Simulation summary

formula  symmetry  system  functional  remark  result
porous organosilicate glass (SiCOH) with two methyl groups to three Si (modelled as Si27C18O45H54)  -  reaction Si-O + HBr → Si-Br + H-O of one molecule with one Si-O bond, mean over 3 typical bonds  r2SCAN+rVV10  this method missed its lab check on reaction energies; the glass is a bond-switching model  ΔE_rxn (vs. free molecule + empty glass, negative = favourable) 0.29 eV
wurtzite Al₀.₇₅Sc₀.₂₅N with 8.33% Be on the cation sublattice and 8.33% O on the anion sublattice  -  stress-free, one quasi-random Al32Sc12Be4N44O4 cell, single domain  HSE06  the same calculation in r2SCAN+rVV10 missed its lab check  piezoelectric coefficient d33 16.0 pm/V; piezoelectric coefficient d31 -5.7 pm/V; piezoelectric coefficient d15 -2.1 pm/V; piezoelectric strain coefficient d33,f of a laterally clamped film, along c 10.15 pm/V
gas-phase DEA reaction e⁻ + PtCl → Pt⁻ + Cl  -  -  ωB97M-V//ωB97X-D3(BJ)  not checked against measurements; unsure, as CCSD(T) disagrees  thermodynamic threshold (T = 0 K) 1.67 eV
gaseous chlorodiethylaluminium (AlEt2Cl)  -  C atom (bonded to 3 H and C; one of 2 alike), isolated molecule  r2SCAN on r2SCAN+rVV10 geometries  -  net Bader charge of the carbon atom in the ground state 0.07 e; Bader atomic charge q(C) in the core-hole final state, hole charge counted -1.10 e; peak-to-peak variation of the initial-state carbon 1s shift among like atoms 0.16 eV
β-silicon nitride  -  osmium replacing silicon, net spin 1 μB at charge -3 and 2 μB at charge -4  r²SCAN  one charge is never the lowest (negative U); the spin is unsure; an unsure charge correction; this method missed its lab check  (−3/−4) defect level above the top of the valence band 4.14 eV; (−3/−4) defect level below the bottom of the conduction band 0.85 eV
amorphous In-Ga-Zn oxide (In:Ga:Zn = 5:1:6)  -  O atom (bonded to 1 In, 1 Ga and 2 Zn; 3.45 Å from the defect) at interstitial H (charge +1; as a hydroxyl; nearest metals Zn at 2.6 Å, Ga at 2.7 Å, Zn at 2.8 Å, Zn at 2.8 Å and In at 2.9 Å)  LAK on r2SCAN geometries  such values missed their lab check; a learned potential made the glass  ¹⁷O quadrupolar coupling constant C_Q -1.96 MHz
gaseous [GaCl2(NMe2)]2  -  -  PBE0-D3(BJ)  -  r(Ga-Cl) between the central atom and the ligand 2.144 angstrom; r(Ga-N) between the central atom and the ligand 1.992 angstrom; IAO charge on the central Ga 0.81 e; Q_Bader of the central Ga 1.66 e; M···M distance (M = central atom) 2.830 angstrom
octafluorocyclobutane adsorbed on Ge(100)-(2×1), with one Cl on each dimer atom  -  coverage 0.78 per nm², intact  rev-vdW-DF2//r2SCAN+rVV10  not checked against measurements  adsorption energy, negative when adsorption is favourable -0.18 eV
gas-phase reaction Li(acac) + H2O → Li(OH) + Hacac  -  acac: acetylacetonato  ωB97M-V//PBE0-D3(BJ)  not checked against measurements  heat of reaction at 298 K (ΔH, negative if exothermic) 145.1 kJ mol⁻¹; Gibbs free energy of reaction at 298 K and 1 bar 139 kJ mol⁻¹; Gibbs free energy of reaction at 500 K and 1 bar 135 kJ mol⁻¹; Gibbs free energy of reaction at 700 K and 1 bar 131 kJ mol⁻¹
amorphous In-Zn oxide (In:Zn = 1:3)  -  54 Zn atoms, defect-free, quenched sample 2  r2SCAN with semicore states  such values missed their lab check; a learned potential made the glass  average magnitude of the ⁶⁷Zn quadrupole coupling constant C_Q over all Zn atoms 20.4 MHz; magnitude of the ⁶⁷Zn quadrupole coupling constant C_Q averaged over the 38 atoms with 4 O nearest neighbors 19.8 MHz; magnitude of the ⁶⁷Zn quadrupole coupling constant C_Q averaged over the 15 atoms with 5 O nearest neighbors 20.1 MHz
aqueous cleavage of the Si-N bond of SiF3-N(SiH3)2 (a cluster model of silicon nitride) by NH2OH (by its O)  -  3 further explicit waters, etchant at 1 mol/L, associative path  ωB97M-V/SMD//B3LYP-D4  this method missed its lab check  G(INT3, adduct) − G(separated reactants) at 25 °C 13.2 kJ mol⁻¹; G(TS4) − G(separated reactants) for Si-N cleavage at 25 °C 22.4 kJ mol⁻¹; product-complex free energy at 25 °C, referenced to the free reactants -37.5 kJ mol⁻¹
α-cristobalite SiO₂(101) surface with 4.9 single silanol groups per nm²  -  ordered monolayer of the silanetriol C12H25F3O3Si (O-H* + R-Si(OH)3 → O-Si(OH)2R* + H2O, R = 12,12,12-trifluorododecyl)  BEEF-vdW on rev-vdW-DF2 geometries  not checked against measurements; the silanes aren't cross-linked; a small difference, which magnifies errors  grafting energy per additional molecule between grafting densities of 2.45 and 4.90 nm⁻² (negative = favourable) -0.8 eV
trimolybdenum silicide (Mo₃Si)  Pm3̄n, cubic  off-center substitutional H at the Si site  r²SCAN  -  point-defect relaxation volume from a 216-site supercell calculation -2.9 Å^3; shortest defect–Mo distance 1.97 angstrom; off-centre displacement of the H defect atom from its site 1.13 angstrom; Q_Bader(H), defect atom -0.38 e
clean ruthenium (0001) surface  -  RuO4 adsorbed on a full inhibitor layer of 1,2,4-triazole (bound by triazole → C2H3N3*; 3.8 per nm²), less one molecule per cell,, 1.57 nm² cell, gas at 10 Pa  transition-state theory on optB88-vdW//r2SCAN+rVV10  not checked against measurements; with estimated vibrations  log10 θ_eq of the intact molecule at 250 °C, neglecting reactions 0.0
the reactant complex of the gas-phase addition MoO2F2 + H2O → MoO(OH)2F2  -  singlet  PW6B95-D3(BJ)//ωB97X-D3(BJ)  not checked against measurements  298 K enthalpy referenced to the isolated reactants -45.2 kJ mol⁻¹
GaF₃ in its bulk form  R-3c  etch reaction GaF3(s) + 3 HI(g) → GaI3(g) + 3 HF(g)  r2SCAN+rVV10  -  overall reaction energy per removed atom 1.20 eV